Calculated properties

rVV10 run on CrPtS4 (space group P2/m, #10), (100)-plane biaxial strain: +3%, cell clamped out of plane finished: mean nearest-neighbor separation = 2.432 Å, smallest first-neighbour distance of chromium = 2.426 Å, d_max from Cr to its first coordination shell = 2.436 Å
DFT (PBE) run on Ga2Al2NSb3 (space group Pm) finished: DOS within ~0.2 eV of E_F = 0.208 states/eV per atom
DFT-LDA run on Cs2RbTaO8 (space group I-42m) finished: lattice constant a = 7.205 Å, c = 7.696 Å, calculated density = 5.488 g/cm3, mean nearest-neighbor separation = 1.848 Å
EAM (force field) run on PdNi (space group Imma, #74) finished: aggregate shear-wave velocity V_S = 2.178 km/s, Debye temperature from elastic constants = 308.9 K
DFT (PBE) run on AgNiAsCl (space group R3m, #160), (0001) in-plane biaxial strain of +0.8% finished: (0001) out-of-plane strain = -0.726 %
DFT (PBEsol) run on ordered Ba0.5Sr0.5RuO3 (space group Amm2, #38), (010) in-plane biaxial strain of +0.5% finished: DOS within ~0.2 eV of E_F = 0.625 states/eV per atom, strain energy = 0.624 meV per atom, ⟨σ_∥⟩ (tension positive) = 1.836 GPa
DFT (PBEsol) run on ordered Hf0.5Ti1.5N (space group Amm2, #38), +1% [010] uniaxial strain, lateral dimensions fixed finished: computed energy band gap = 0.0 eV
optB88-vdW run on TiMo3Se3Te5 (space group P3m1, #156), (0001) in-plane biaxial strain of +3% finished: DOS within ~0.4 eV of E_F = 0.270 states/eV per atom
DFT (PBEsol) run on Zr2TiSiO8 (space group Cmmm, #65), -3% [100] uniaxial strain, lateral dimensions fixed finished: hole eff. mass (directional harmonic avg.) = 1.876 m_e
DFT (PBE) run on ordered Hf0.5Ti0.5O2 (space group P-42_1m, #113) finished: computed min. direct gap = 2.461 eV
GFN1-xTB (tight binding) run on Ti2C (space group Fd-3m), +0.5% biaxial strain in the (001) plane finished: strain energy = 0.767 meV per atom, ⟨σ_∥⟩ (tension positive) = 1.461 GPa
DFT (PBEsol) run on cubic barium titanate (space group Pm-3m, #221), (001) in-plane biaxial strain of -1.5% (remark: doubtful) finished: hole eff. mass (directional harmonic avg.) = 1.131 m_e
revPBE run on Pd (space group Fm-3m), -1% biaxial strain in the (110) plane finished: DOS within ~0.2 eV of E_F = 2.079 states/eV per atom, average Fermi velocity = 2.978 10⁵ m/s
optB86b-vdW run on GeSe2 (space group P42/nmc), on the lattice of GeS2 finished: computed energy band gap = 0.3 eV [measured: unstrained GeSe2 (amorphous): optical gap = 2.2 eV (optical absorption)]
HSE06@PBE run on LaLuAl2O6 (space group I-42m, #121), (001) in-plane biaxial strain of +2% finished: computed min. direct gap = 5.829 eV
DFT (PBE) run on CoNi3Ge2Si2 (space group Pm, #6) finished: V/N = 13 Å^3/atom
SevenNet-0 (machine-learned potential) run on HfRuTiN3 (space group Imm2) finished: enthalpy of formation = -1.1 eV/atom
HSE06 hybrid DFT run on Mg2AsCl (space group R3m, #160), (0001) in-plane biaxial strain of -3% finished: computed min. direct gap = 0.532 eV
PET-OMAD-S (machine-learned potential) run on SrFCl (space group F-43m, #216) finished: lowest zone-centre optic mode frequency (negative when imaginary) = 107.0 cm^-1
DFT (PBEsol) run on RbNiCl3 (space group P63/mmc), +2% uniaxial strain along [0001], other dimensions held finished: maximum local spin moment = 1.428 μB [measured: unstrained RbNiCl3 (P63/mmc): ordered moment = 1.6 μB (for Ni, extrapolated to 0 K)]
PBE+D3(BJ) run on ZnSe (zinc selenide) (space group P4/nmm, #129), (001)-plane biaxial strain: +3%, cell clamped out of plane finished: strain energy = 10.99 meV per atom, ⟨σ_∥⟩ (tension positive) = 2.715 GPa
MACE-MPA-0+D3(BJ) (machine-learned potential) run on KAgBrI (space group R3m), at 1.5 GPa finished: V/N = 30 Å^3/atom
DFT (PBE) run on ZrS2 (zirconium disulfide) (space group P4_2/nmc, #137) finished: lowest zone-centre optic mode frequency (negative when imaginary) = -64.29 cm^-1
DFT (PBEsol) run on L11 CoPt (space group R-3m), -1.5% uniaxial strain along [0001] finished: lattice constant a = 2.673 Å, c = 12.55 Å, calculated density = 16.29 g/cm3, mean nearest-neighbor separation = 2.599 Å, smallest first-neighbour distance of platinum = 2.599 Å, d_max from Pt to its first coordination shell = 2.673 Å [measured: unstrained CoPt (phase not stated): density = 15.7 g/cm³ (X-ray density)]